Simulation summary

Q: What does PBEsol give for YIrZn (space group Cmcm)?
A: The elastic Debye temperature is 281.2 K.